DFT results

Calculations on intermetallic NiAgIn3(11-20) surface (P3m1) (film 7.0 angstroms in thickness) with GGA-PBEsol (remark: doubtful: it includes the strain energy of another functional's geometry) yield a γ_surf of 0.8 J/m². Calculations on the (110) surface plane of HfZrC2 (hafnium zirconium carbide) (P4/mmm) (film 4.6 angstroms in thickness) with PW91 (remark: doubtful: it includes the strain energy of another functional's geometry) yield a γ_surf of 1.7 J/m². Calculations on rock salt rubidium hydride(110) surface (film 12.6 angstroms in thickness) with GGA-PBE (remark: doubtful: it includes the strain energy of another functional's geometry) yield a γ_surf of 0.2 J/m². Calculations on 2H Cu3Al martensite(001) surface (film 9.1 angstroms in thickness) with GGA-PBE yield a γ_surf of 1.3 J/m². Calculations on intermetallic Ca2Au2Pb(100) surface (P4/mbm) (film 7.9 angstroms in thickness) with GGA-PBEsol yield a γ_surf of 0.9 J/m². With PET-OMat-S (machine-learned potential), we obtain for the (001) surface plane of Ta2VC3 (tantalum vanadium carbide) (Immm) (film 9.2 angstroms in thickness) a γ_surf of 2.9 J/m². With GGA-PBEsol, we obtain for GeSi4C(010) surface (Imm2) (film 5.4 angstroms in thickness) a γ_surf of 1.2 J/m². Calculations on intermetallic FePd2Ni4(100) surface (C2/m) (film 4.2 angstroms in thickness) with GGA-PBEsol yield a γ_surf of 2.2 J/m². Calculations on platinum ditelluride(10-10) surface (P-3m1) (film 7.0 angstroms in thickness) with PET-MAD-S 1.6 (machine-learned potential) yield a γ_surf of 0.5 J/m². With GGA-PBEsol, we obtain for the (100) surface plane of TiPdSi2 (titanium palladium silicide) (Pmn21) (film 7.8 angstroms in thickness) a γ_surf of 1.4 J/m². Calculations on the (100) surface plane of KNi2Se2 (potassium nickel selenide) (I4/mmm) (film 7.7 angstroms in thickness) with DFT-LDA (remark: doubtful: it includes the strain energy of another functional's geometry) yield a γ_surf of 0.5 J/m². With GGA-PBEsol, we obtain for B2 cobalt monoaluminide(110) surface (Pm-3m) (film 12.0 angstroms in thickness) a γ_surf of 2.4 J/m². With GGA-PBE, we obtain for the (110) surface of CsLiCrO4 (F-43m) (5.8 Å film) (remark: doubtful) a γ_surf of 0.2 J/m². With GGA-PBE, we obtain for AlBN2(11-20) surface (R3m) (film 7.2 angstroms in thickness) a γ_surf of 1.1 J/m². Calculations on distrontium copper trioxide(001) surface (Immm) (film 6.3 angstroms in thickness) with optB86b-vdW (remark: doubtful: it includes the strain energy of another functional's geometry) yield a γ_surf of 0.8 J/m². Calculations on fcc indium metal(110) surface (film 10.1 angstroms in thickness) with PET-OMAD-S (machine-learned potential) yield a γ_surf of 0.5 J/m². Measurements on In (I4/mmm) find a mean surface energy of 0.674 J/m² (high temperature, near melting point). With GGA-PBE, we obtain for TaGeSi(0001) surface (P3212) (film 8.9 angstroms in thickness) a γ_surf of 2.0 J/m². Calculations on the (0001) surface plane of InGaO3 (indium gallium oxide) (R-3) (film 14.3 angstroms in thickness) with PBE+D3(BJ) (remark: doubtful: it includes the strain energy of another functional's geometry) yield a γ_surf of 1.4 J/m². Calculations on intermetallic Ag3Pt(111) surface (Pm-3m) (film 9.3 angstroms in thickness) with DFT-LDA yield a γ_surf of 1.5 J/m². Calculations on the (0001) surface of TaGe2 (P6222) (4.5 Å film) with GGA-PBEsol yield a γ_surf of 1.8 J/m². Calculations on GeSiO4(100) surface (Pmn21) (film 6.9 angstroms in thickness) with DFT-LDA yield a γ_surf of 2.8 J/m². With PET-OMAD-S (machine-learned potential), we obtain for intermetallic LaAu(010) surface (Cmcm) (film 22.7 angstroms in thickness) a γ_surf of 0.6 J/m². Calculations on titanium monoaluminide(11-20) surface (P-6m2) (film 8.6 angstroms in thickness) with GGA-PBE yield a γ_surf of 1.5 J/m². With GGA-PBE, we obtain for intermetallic Zr4PtZn(100) surface (C2/m) (film 21.4 angstroms in thickness) (remark: doubtful: it includes the strain energy of another functional's geometry) a γ_surf of 2.2 J/m². With DFT-LDA, we obtain for chromium(III) phosphide(11-20) surface (P63/mmc) (film 7.6 angstroms in thickness) (remark: doubtful) a γ_surf of 2.3 J/m². With r²SCAN, we obtain for the (11-20) surface plane of Cd4ZnTe5 (cadmium zinc telluride) (R3m) (film 9.1 angstroms in thickness) a γ_surf of 0.3 J/m². With DFT-LDA, we obtain for dilithium cuprate(010) surface (Immm) (film 5.4 angstroms in thickness) a γ_surf of 0.8 J/m². With GGA-PBEsol, we obtain for intermetallic Mg3Cd(0001) surface (P63/mmc) (film 7.6 angstroms in thickness) (remark: doubtful: it includes the strain energy of another functional's geometry) a γ_surf of 0.6 J/m². Calculations on SnPb3Se2Te2(100) surface (C2/m) (film 14.4 angstroms in thickness) with vdW-DF-C09 (remark: doubtful: it includes the strain energy of another functional's geometry) yield a γ_surf of 0.6 J/m². Calculations on the (11-20) surface plane of brizziite (sodium metaantimonate) (film 5.3 angstroms in thickness) with DFT-LDA (remark: doubtful: it includes the strain energy of another functional's geometry) yield a γ_surf of 1.2 J/m². With GGA-PBE, we obtain for SnSiO4(100) surface (I-4) (film 5.3 angstroms in thickness) a γ_surf of 0.6 J/m². With GGA-PBEsol, we obtain for Ta2CN(100) surface (Imm2) (film 7.4 angstroms in thickness) a γ_surf of 3.1 J/m².